DFT results

formula, case, functional, remark, result
"(Sb, N) co-doped rutile TiO2 with 2 Sb replacing Ti and 2 N replacing O in 8 formula units", "energetically preferred among the configurations studied, mechanically free, space group No. 44 (Imm2)", HSE06 on r2SCAN+rVV10 geometries, not checked against measurements, theoretical electronic band gap 2.63 eV
"wurtzite Al0.67Sc0.33N doped with Ti (12.5% of cation sites), charge-compensated by cation vacancies (4.17% of cation sites)", "stress-free, Al24Sc16Ti6N48 SQS supercell, one configuration", hybrid DFT (HSE06), this method missed its lab check, theoretical electronic band gap (counting any defect levels) 3.33 eV
"Pca21-ZrO2 90° domain wall (head-to-tail, (011) plane)", "a twin that exchanges b and c, by the operation (a,c,-b)", r2SCAN+rVV10, not checked against measurements, "theoretical electronic band gap (of a single domain, on the supercell's k-mesh) 4.40 eV; theoretical electronic band gap (with the walls, on the supercell's k-mesh) 4.02 eV; VBM shift relative to a single domain 0.06 eV; conduction band offset relative to a single domain -0.32 eV; size of the potential step across the wall 0.36 eV"
tetragonal (P42/nmc) ZrO2 with Ce on 18.8% of the cation sites, "stress-free, one quasi-random Zr26Ce6O64 cell", hybrid DFT (HSE06), not checked against measurements, theoretical electronic band gap (counting any defect levels) 4.13 eV
Lu-doped wurtzite AlN with Lu on 8.33% of cation sites, "(0001) film, in-plane biaxial strain +2%, a single quasi-random Al44Lu4N48 configuration, best (lowest) unconstrained path found for reversing P in 48 f.u.", HSE06 on r2SCAN+rVV10 geometries, -, theoretical electronic band gap (at the transition state) 4.44 eV
180° domain wall on the (10-10) plane in wurtzite ZnO, zigzag IDB*, HSE06 on r2SCAN+rVV10 geometries, not checked against measurements; small changes of the gap are unreliable, "theoretical electronic band gap (of a single domain, on the supercell's k-mesh) 2.52 eV; theoretical electronic band gap (with the walls, on the supercell's k-mesh) 2.52 eV; VBM shift relative to a single domain 0.03 eV; conduction band offset relative to a single domain 0.03 eV"
polar orthorhombic (Pca21) HfO2, "(011) film at +1% biaxial strain, uniform polarization reversal with the polar and spacer layers swapping roles", HSE06 on r2SCAN+rVV10 geometries, -, theoretical electronic band gap (at the transition state) 6.39 eV
α-PbO2 phase of TiO2 with 1 Sc substituting for Ti and 1 Cl for O per 8-formula-unit cell, "most stable configuration found, fully relaxed cell, P1 symmetry", HSE06 on r2SCAN+rVV10 geometries, not checked against measurements; the α-PbO2-type cell's phonons weren't tested, theoretical electronic band gap 4.17 eV
"antimony-doped ZrO2 in the polar Pca2_1 phase, Sb on 18.8% of cation sites with compensating V_O on 4.69% of O sites", "zero stress, single Zr26Sb6O61 SQS, lowest-energy unconstrained switching path found, 32 f.u. reversed", HSE06 on r2SCAN+rVV10 geometries, -, theoretical electronic band gap (at the transition state) 3.20 eV
Hf0.5Zr0.5O2 (Pca2₁) doped with Sn at 6.25% of the cation sublattice, "stress-free, Hf15Zr15Sn2O64 SQS supercell, one configuration", HSE06 on r2SCAN+rVV10 geometries, not checked against measurements, theoretical electronic band gap (counting any defect levels) 5.41 eV
polar orthorhombic (Pca21) ZrO2 with Y on 3.12% of the cation sites and Nb on 3.12% of the cation sites, "stress-free, one quasi-random Zr30YNbO64 cell", HSE06 on r2SCAN+rVV10 geometries, not checked against measurements, theoretical electronic band gap (counting any defect levels) 4.66 eV
polar orthorhombic (Pca21) HfO2 with Ce on 6.25% of the cation sites, "clamped to the polar phase's (001) plane at -3% biaxial strain, in its own lowest orientation, one quasi-random Hf30Ce2O64 cell", DFT (PBEsol), not checked against measurements, theoretical electronic band gap (counting any defect levels) 2.18 eV
rutile cell of 8 TiO2 formula units with 2 Ti replaced with Zn and 2 O atoms removed, "most stable configuration found, fully relaxed cell, P1 symmetry", DFT (LDA), not checked against measurements; the rutile cell is probably only metastable, theoretical electronic band gap 2.49 eV
"a stack of α-In2Se3 (fourfold side down), α-In2Se3 (fourfold side up) and α-In2Se3 (fourfold side down) (bottom to top) in AbBcA CbAaC BcCaB stacking", "sites lettered from the bottom, anions in capitals", r2SCAN+rVV10, not checked against measurements, theoretical electronic band gap 0.86 eV
180° domain wall on the (10-10) plane in wurtzite CdS, zigzag IDB*, r2SCAN+rVV10, not checked against measurements; small changes of the gap are unreliable, "theoretical electronic band gap (of a single domain, on the supercell's k-mesh) 1.61 eV; theoretical electronic band gap (with the walls, on the supercell's k-mesh) 1.63 eV; VBM shift relative to a single domain 0.01 eV; conduction band offset relative to a single domain 0.03 eV"
P21/c ZrO2 with 12.5% of the cations replaced by Sc and 12.5% by Nb, "stress-free, Zr24Sc4Nb4O64 SQS supercell, one configuration", r2SCAN+rVV10, not checked against measurements, theoretical electronic band gap (counting any defect levels) 3.30 eV